DFT results

LiBeSb (space group #186) by r2SCAN -> shear modulus 51 GPa, Young's modulus 118 GPa
tetragonal YC₂ by r2SCAN -> shear modulus 47 GPa, Young's modulus 124 GPa
TeSeO₄ (space group #26) by r²SCAN+rVV10 -> shear modulus 14 GPa, Young's modulus 36 GPa
Hf₂Zr₂CuHg (space group #123) by r2SCAN -> shear modulus 49 GPa, Young's modulus 128 GPa
YMg₉ (space group #166) by r2SCAN -> shear modulus 17 GPa, Young's modulus 45 GPa
LiSrS (space group #129) by r2SCAN -> shear modulus 19 GPa, Young's modulus 48 GPa
Sc₁₁ZrO₁₆ (space group #139) by r2SCAN -> shear modulus 121 GPa, Young's modulus 301 GPa
Cs2NaAs3O9 (space group P213) by r2SCAN -> shear modulus 12 GPa, Young's modulus 28 GPa
Ac₂HPO₂ (space group #44) by r²SCAN+D4 -> shear modulus 28 GPa, Young's modulus 74 GPa
HfTa2Sb (space group Cmcm) by PBEsol -> shear modulus 45 GPa, Young's modulus 125 GPa
Cu₂AuVSe₄ (space group #144) by r2SCAN -> shear modulus 20 GPa, Young's modulus 51 GPa
AgPdAl₂O₄ (space group #166) by r2SCAN -> shear modulus 74 GPa, Young's modulus 196 GPa
MgTiB₄ (space group #191) by r2SCAN -> shear modulus 173 GPa, Young's modulus 401 GPa
AsP (space group #160) by r²SCAN+D4 -> shear modulus 43 GPa, Young's modulus 100 GPa
Cd₅OS₄ (space group #119) by r2SCAN -> shear modulus 16 GPa, Young's modulus 45 GPa
P4S6 (space group P21/c) by r²SCAN+rVV10 -> shear modulus 8 GPa, Young's modulus 20 GPa